DFT results

## CaCdCu4O6 (space group Pmm2), -3% biaxial strain in the (100) plane
DFT-PBEsol results
lowest optical phonon at the zone centre (negative if imaginary): 83.77 cm⁻¹

## KScS2 (space group P-3m1, No. 164)
DFT-PBEsol results
lowest optical phonon at the zone centre (negative if imaginary): 97.97 cm⁻¹
mean electronic relative permittivity: 5.773
long-wavelength refractive index (mean over directions): 2.403
birefringence (extraordinary less ordinary index): -0.423

## Mg2TiGeO6 (space group C2/m, No. 12)
SevenNet-l3i5 (machine-learned potential) results
lowest optical phonon at the zone centre (negative if imaginary): -197.1 cm⁻¹

## Ba2LaFeO6 (space group Fm-3m, No. 225)
DFT-PBEsol results
remark: not the ground state
lowest optical phonon at the zone centre (negative if imaginary): -26.79 cm⁻¹

## CaBi2 (space group P21/m, No. 11), constrained to the CaSb2 lattice
DFT-PBEsol results
lowest optical phonon at the zone centre (negative if imaginary): 41.07 cm⁻¹

## CdGaAsS (space group R3m, No. 160)
DFT-PBEsol results
lowest optical phonon at the zone centre (negative if imaginary): 49.15 cm⁻¹

## TaNO (space group C2/m), +2.4% biaxial strain in the (100) plane, other dimensions held
DFT (r2SCAN) results
lowest optical phonon at the zone centre (negative if imaginary): 56.25 cm⁻¹
mean electronic relative permittivity: 6.758
long-wavelength refractive index (mean over directions): 2.600

## Zn4InGaO7 (space group P63/mmc, No. 194), (11-20)-plane biaxial strain: -3.6%, cell clamped out of plane
DFT (r2SCAN) results
lowest optical phonon at the zone centre (negative if imaginary): 19.91 cm⁻¹
mean electronic relative permittivity: 4.016
long-wavelength refractive index (mean over directions): 2.004

## KCdSbCl6 (space group P312, No. 149), ε_biax = -2% in the (0001) plane
SevenNet-0+D3(BJ) (machine-learned potential) results
lowest optical phonon at the zone centre (negative if imaginary): 10.97 cm⁻¹

## L12 HfPt3
DFT (r2SCAN) results
lowest optical phonon at the zone centre (negative if imaginary): 113.2 cm⁻¹

## Ba2InO3Br (space group P4/nmm, No. 129), (001)-plane biaxial strain: +2%, cell clamped out of plane
r2SCAN+D3(BJ) results
lowest optical phonon at the zone centre (negative if imaginary): 37.40 cm⁻¹
mean electronic relative permittivity: 3.984
long-wavelength refractive index (mean over directions): 1.996

## SnSi6C (space group Pm, No. 6)
PET-OMat-S (machine-learned potential) results
lowest optical phonon at the zone centre (negative if imaginary): 63.85 cm⁻¹

## ordered Mg0.2Hg0.4Zn0.4Se (space group Imm2, No. 44)
PET-OMAD-S (machine-learned potential) results
lowest optical phonon at the zone centre (negative if imaginary): 13.79 cm⁻¹

## Ru2AlP (space group P4/mmm, No. 123)
DFT-PBEsol results
lowest optical phonon at the zone centre (negative if imaginary): 120.8 cm⁻¹
resistivity from phonons at 300 K (in the basal plane): 5.570 μΩ cm
resistivity from phonons at 300 K (along c): 7.042 μΩ cm
electron-phonon coupling constant λ: 0.193
electrons' mean free path at 300 K: 31.55 nm

## Rb2PdF5 (space group P4/mmm, No. 123), ε_biax = -1.2% in the (100) plane
DFT (r2SCAN) results
lowest optical phonon at the zone centre (negative if imaginary): 62.30 cm⁻¹

## SiTe (space group Cmc21), -3% biaxial strain in the (010) plane, other dimensions held
rev-vdW-DF2 results
lowest optical phonon at the zone centre (negative if imaginary): 62.51 cm⁻¹

## BaPt2Zn2 (space group I4/mmm, No. 139), at a pressure of 3 GPa
DFT-PBEsol results
lowest optical phonon at the zone centre (negative if imaginary): 59.50 cm⁻¹

## TiTa3Si2 (space group Fmm2, No. 42), ε_biax = +0.5% in the (001) plane
DFT-PBEsol results
lowest optical phonon at the zone centre (negative if imaginary): 111.9 cm⁻¹

## Zr2PtAl3 (space group Cmmm, No. 65)
hybrid DFT (HSE06) results
lowest optical phonon at the zone centre (negative if imaginary): 92.86 cm⁻¹

## cadmium diarsenide (space group I4122, No. 98)
DFT-PBEsol results
lowest optical phonon at the zone centre (negative if imaginary): 49.84 cm⁻¹

## ordered Ba0.5Ca0.5F2 (space group I41/amd, No. 141)
DFT (r2SCAN) results
lowest optical phonon at the zone centre (negative if imaginary): 66.50 cm⁻¹

## Zr3MoRh2 (space group P4/mmm, No. 123)
DFT-PBEsol results
lowest optical phonon at the zone centre (negative if imaginary): 72.46 cm⁻¹
resistivity from phonons at 300 K (in the basal plane): 23.11 μΩ cm
resistivity from phonons at 300 K (along c): 29.06 μΩ cm
electron-phonon coupling constant λ: 0.469
electrons' mean free path at 300 K: 6.215 nm

## Ba2TiSnO6 (space group Fm-3m, No. 225)
DFT-PBEsol results
lowest optical phonon at the zone centre (negative if imaginary): 120.2 cm⁻¹

## InSiTe3 (space group P-31m, No. 162)
HSE06+D3 results
lowest optical phonon at the zone centre (negative if imaginary): 33.03 cm⁻¹